{"formula": "4H-SiC", "case": "carbon-site indium, 4H polytype, hexagonal (h) C site, charge -1", "xc": "r2SCAN meta-GGA", "distance between In and its 3 nearest Si neighbours [Å]": 2.25, "In–Si bond-stretching force constant (3 nearest Si neighbours) [eV/Å²]": 17.3, "4th shortest In–Si interatomic distance [Å]": 2.27, "bond-stretching force constant k between In and its 4th closest Si atom [eV/Å²]": 15.6}
{"formula": "zinc-blende GeSi", "sg": "F-43m", "case": "In on Ge's site, ordered model, charge -1", "xc": "DFT (PBEsol)", "distance between In and its 4 nearest Si neighbours [Å]": 2.50, "In–Si bond-stretching force constant (4 nearest Si neighbours) [eV/Å²]": 7.4}